Sc3ZrC3O (Pm-3m, #221), spin-orbit: if heavy; isotropic Eliashberg theory in r2SCAN; Tc (iso. Eliashberg, r2SCAN, incl. any SOC correction): 2.2 K
NaLiC12 (P-6m2), spin-orbit: if heavy; isotropic Eliashberg theory in r2SCAN; Tc (iso. Eliashberg, r2SCAN, incl. any SOC correction): 0.9 K
LiMg3Ti2B12 (P6mm, #183), spin-orbit: if heavy; isotropic Eliashberg theory in r2SCAN; Tc (iso. Eliashberg, r2SCAN, incl. any SOC correction): 6.5 K
TaWB2 (I41md, #109), spin-orbit: if heavy; Eliashberg theory (on r2SCAN's linear response, with PBEsol's spin-orbit correction); Tc (iso. Eliashberg, r2SCAN, incl. any SOC correction): 1.4 K; superconducting transition temperature from anisotropic Eliashberg theory in r2SCAN, including any correction for spin-orbit coupling: 1.4 K; electron-phonon coupling constant: 0.47; Allen–Dynes logarithmic average frequency: 26.9 meV; r2SCAN electronic specific heat coefficient γ, including any spin-orbit correction: 4.26 mJ/(mol K²); intrinsic London penetration depth from r²SCAN, with any correction for spin-orbit coupling: 47 nm
V2CP MAX phase (P63/mmc), spin-orbit: if heavy; isotropic Eliashberg theory in r2SCAN; Tc (iso. Eliashberg, r2SCAN, incl. any SOC correction): 0.2 K
NaPt2Be2 (I4/mmm, #139), spin-orbit: if heavy; Eliashberg theory (on r2SCAN's linear response, with PBEsol's spin-orbit correction); Tc (iso. Eliashberg, r2SCAN, incl. any SOC correction): 3.7 K; superconducting transition temperature from anisotropic Eliashberg theory in r2SCAN, including any correction for spin-orbit coupling: 7.4 K; r2SCAN e-ph coupling parameter λ (incl. SOC correction, if any): 0.70; α²F-weighted log-average phonon energy from r2SCAN, including any correction for SOC: 14.6 meV; r2SCAN electronic specific heat coefficient γ, including any spin-orbit correction: 4.73 mJ/(mol K²); intrinsic London penetration depth from r²SCAN, with any correction for spin-orbit coupling: 50 nm
Al2B (P-3m1, #164), spin-orbit: if heavy; isotropic Eliashberg theory in r2SCAN; Tc (iso. Eliashberg, r2SCAN, incl. any SOC correction): 1.5 K
YTc2Si (Cmcm, #63), spin-orbit: if heavy; isotropic Eliashberg theory in r2SCAN; Tc (iso. Eliashberg, r2SCAN, incl. any SOC correction): 0.4 K
LiAl7 (P4/mmm, #123); isotropic Eliashberg theory in r2SCAN; Tc (iso. Eliashberg, r2SCAN, incl. any SOC correction): 0.7 K
CaSn4 (Cmcm, #63), spin-orbit: if heavy; Eliashberg theory (on r2SCAN's linear response, with PBEsol's spin-orbit correction); Tc (iso. Eliashberg, r2SCAN, incl. any SOC correction): 4.9 K; superconducting transition temperature from anisotropic Eliashberg theory in r2SCAN, including any correction for spin-orbit coupling: 4.9 K; electron-phonon coupling constant: 0.97; Allen–Dynes logarithmic average frequency: 7.7 meV; r2SCAN electronic specific heat coefficient γ, including any spin-orbit correction: 11.16 mJ/(mol K²); intrinsic London penetration depth from r²SCAN, with any correction for spin-orbit coupling: 51 nm
Sc3O2S2 (R-3m, #166), spin-orbit: if heavy; isotropic Eliashberg theory in r2SCAN; Tc (iso. Eliashberg, r2SCAN, incl. any SOC correction): 24.5 K
Mo4TcSiB2 (I4/mcm), spin-orbit: if heavy; isotropic Eliashberg theory in r2SCAN; Tc (iso. Eliashberg, r2SCAN, incl. any SOC correction): 15.3 K
Ru3AlB2 (Pmm2, #25), spin-orbit: if heavy; isotropic Eliashberg theory in r2SCAN; Tc (iso. Eliashberg, r2SCAN, incl. any SOC correction): 0.0 K
Ca3CdO (Pm-3m, #221), spin-orbit: if heavy; isotropic Eliashberg theory in r2SCAN; Tc (iso. Eliashberg, r2SCAN, incl. any SOC correction): 0.0 K
MgScS2 (R-3m, #166), spin-orbit: if heavy; isotropic Eliashberg theory in r2SCAN; Tc (iso. Eliashberg, r2SCAN, incl. any SOC correction): 0.2 K
RbNiN2 (P4/mmm, #123), spin-orbit: if heavy; isotropic Eliashberg theory in r2SCAN; Tc (iso. Eliashberg, r2SCAN, incl. any SOC correction): 0.0 K
TaV7O (I-4m2, #119), spin-orbit: if heavy; Eliashberg theory (on r2SCAN's linear response, with PBEsol's spin-orbit correction); Tc (iso. Eliashberg, r2SCAN, incl. any SOC correction): 1.8 K; superconducting transition temperature from anisotropic Eliashberg theory in r2SCAN, including any correction for spin-orbit coupling: 1.9 K; r2SCAN e-ph coupling parameter λ (incl. SOC correction, if any): 0.51; α²F-weighted log-average phonon energy from r2SCAN, including any correction for SOC: 22.6 meV; r2SCAN electronic specific heat coefficient γ, including any spin-orbit correction: 29.41 mJ/(mol K²); intrinsic London penetration depth from r²SCAN, with any correction for spin-orbit coupling: 54 nm
Ti4CN2 (Cmmm, #65), spin-orbit: if heavy; isotropic Eliashberg theory in r2SCAN; Tc (iso. Eliashberg, r2SCAN, incl. any SOC correction): 0.0 K
TaNi2Pt (Pmn21, #31), spin-orbit: if heavy; Eliashberg theory (on r2SCAN's linear response, with PBEsol's spin-orbit correction); Tc (iso. Eliashberg, r2SCAN, incl. any SOC correction): 0.0 K; superconducting transition temperature from anisotropic Eliashberg theory in r2SCAN, including any correction for spin-orbit coupling: 0.0 K; r2SCAN e-ph coupling parameter λ (incl. SOC correction, if any): 0.22; α²F-weighted log-average phonon energy from r2SCAN, including any correction for SOC: 16.9 meV; r2SCAN electronic specific heat coefficient γ, including any spin-orbit correction: 4.96 mJ/(mol K²); λ⟨ω²⟩: 84 meV²
C15 LaMg2, spin-orbit: if heavy; isotropic Eliashberg theory in r2SCAN; Tc (iso. Eliashberg, r2SCAN, incl. any SOC correction): 1.1 K
scandium dodecaboride (I-42m, #121), spin-orbit: if heavy; isotropic Eliashberg theory in r2SCAN; Tc (iso. Eliashberg, r2SCAN, incl. any SOC correction): 2.4 K
TiNb3 (P2/m, #10); isotropic Eliashberg theory in r2SCAN; Tc (iso. Eliashberg, r2SCAN, incl. any SOC correction): 15.4 K
Zr2BS (R-3m, #166), spin-orbit: if heavy; isotropic Eliashberg theory in r2SCAN; Tc (iso. Eliashberg, r2SCAN, incl. any SOC correction): 0.2 K
Cu4AgBe3 (P4/mmm, #123), spin-orbit: if heavy; isotropic Eliashberg theory in r2SCAN; Tc (iso. Eliashberg, r2SCAN, incl. any SOC correction): 0.0 K
LaB2C2 (P4/mbm, #127), spin-orbit: if heavy; isotropic Eliashberg theory in r2SCAN; Tc (iso. Eliashberg, r2SCAN, incl. any SOC correction): 0.1 K
Sc2TiC3 (P-3m1, #164), spin-orbit: if heavy; isotropic Eliashberg theory in r2SCAN; Tc (iso. Eliashberg, r2SCAN, incl. any SOC correction): 3.7 K
MgAl3 (P3m1, #156); isotropic Eliashberg theory in r2SCAN; Tc (iso. Eliashberg, r2SCAN, incl. any SOC correction): 1.3 K
Be3TiN3 (P63/mmc, #194), spin-orbit: if heavy; isotropic Eliashberg theory in r2SCAN; Tc (iso. Eliashberg, r2SCAN, incl. any SOC correction): 6.4 K
Mo2CH (R-3m, #166), spin-orbit: if heavy; isotropic Eliashberg theory in r2SCAN; Tc (iso. Eliashberg, r2SCAN, incl. any SOC correction): 12.1 K
MgNbB4 (P6/mmm, #191), spin-orbit: if heavy; isotropic Eliashberg theory in r2SCAN; Tc (iso. Eliashberg, r2SCAN, incl. any SOC correction): 5.8 K
TaNbTe6 (Amm2, #38), spin-orbit: if heavy; Eliashberg theory (on r2SCAN's linear response, with PBEsol's spin-orbit correction); Tc (iso. Eliashberg, r2SCAN, incl. any SOC correction): 0.8 K; superconducting transition temperature from anisotropic Eliashberg theory in r2SCAN, including any correction for spin-orbit coupling: 0.9 K; r2SCAN e-ph coupling parameter λ (incl. SOC correction, if any): 0.50; α²F-weighted log-average phonon energy from r2SCAN, including any correction for SOC: 11.0 meV; r2SCAN electronic specific heat coefficient γ, including any spin-orbit correction: 12.70 mJ/(mol K²); intrinsic London penetration depth from r²SCAN, with any correction for spin-orbit coupling: 86 nm
MoTc2Si (P4/mmm, #123), spin-orbit: if heavy; isotropic Eliashberg theory in r2SCAN; Tc (iso. Eliashberg, r2SCAN, incl. any SOC correction): 7.7 K